Simulation summary

CoCp adsorbed on Si-terminated CoSi2(111) precovered with 16.1 Si per nm², 1.12 nm² cell by optB88-vdW//rev-vdW-DF2 (remark: the same calculation in rev-vdW-DF2 missed its lab check on clean surfaces) → reaction energy of formation from solid cobalt, gaseous CH4 and gaseous H2 4.49 eV, shift in adsorption energy vs. the clean surface (positive if weaker) 0.33 eV
single Cu adatom on the fcc Cu (111) surface, in a larger cell of 150 sites, ideal cut by RPBE (remark: not checked against measurements) → energy of formation relative to the bulk 0.69 eV
interstitial H near the SiO2/Si(001) interface, 7.1 Å into the Si from interface 1, bonded to 2 Si at charge +1, bonded to 1 Si at charge -1, Fermi level at the VBM of Si, against H2 molecules by HSE06 (remark: one site in one model; not checked against measurements) → formation energy (q = +1) 0.86 eV, formation energy (q = 0) 1.78 eV
Pt(111) slab with adsorbed atomic B by optB88-vdW//rev-vdW-DF2 (remark: the same calculation in rev-vdW-DF2 missed its lab check) → E_form using BH3 gas and H2 gas as references -1.44 eV
CH3C(C)C(CH3)CO adsorbed on the Ru (10-15) facet by RPBE//rev-vdW-DF2 (remark: the same calculation in rev-vdW-DF2 missed its lab check) → energy of formation from CH4(g), H2O(g) and H2(g) 6.66 eV
SiBr2Cl adsorbed on Mo/Si-terminated tetragonal MoSi2(110) by RPBE//rev-vdW-DF2 (remark: the same calculation in rev-vdW-DF2 missed its lab check) → ΔE_form (ref. HCl(g), SiH4(g), HBr(g), H2(g)) -2.98 eV
interstitial H near the interface of amorphous ZrO2 on amorphous SiO2, 0.8 Å into the amorphous SiO2 from interface 1, bonded to 1 O at charge +1, bonded to 1 Zr at charge -1, Fermi level at the VBM of amorphous ZrO2, against H2 molecules by HISS (remark: one site in one model; the H stays a proton, with its electrons on the stack's own atoms; not converged with the cell's size; not checked against measurements) → formation energy (q = 0) 1.62 eV
Cl_O in a-InGaZnO4 (cooling rate 270 K/ps), mean over sites, Fermi level at the conduction band minimum, against ½Cl2 and ½O2 by HISS (remark: a learned potential made the glass; not checked against measurements; some of its traps are shallow in r2SCAN, and may ionise in a larger cell) → defect formation energy, q = -1 2.73 eV
CH3CHC adsorbed on the Mo (110) facet by optB88-vdW//rev-vdW-DF2 (remark: the same calculation in rev-vdW-DF2 missed its lab check; some starts fell apart, so it may be short-lived) → E_form using CH4 gas and H2 gas as references 1.80 eV
CHCHCCHO adsorbed on Ir(111) by rev-vdW-DF2 (remark: this method missed its lab check) → energy of formation from CH4(g), H2O(g) and H2(g) 3.95 eV
N on O's site in amorphous In-Ga-Zn oxide (In:Ga:Zn = 3:1:1), at an O site originally bonded to Zn at 1.91 Å, Zn at 1.94 Å, In at 2.10 Å, Fermi level at the conduction band minimum, against ½N2 and ½O2 by DD-PBE0 (remark: a learned potential made the glass; not checked against measurements, and a related check on crystals missed; a single hole may be bound too weakly; one site in one model; may include the glass's own relaxation) → defect formation energy, q = 0 4.36 eV
F on O's site in amorphous In-Ga-Zn oxide (In:Ga:Zn = 1:1:2), at an O site originally bonded to Ga at 1.86 Å, Ga at 1.88 Å, Zn at 1.99 Å, Fermi level at the conduction band minimum, against ½F2 and ½O2 by HSE06 (remark: a learned potential made the glass; not checked against measurements; one site in one model; the ion has left its site, so it's more like an interstitial near a neutral vacancy; includes a lasting rearrangement of the glass) → defect formation energy, q = -1 0.47 eV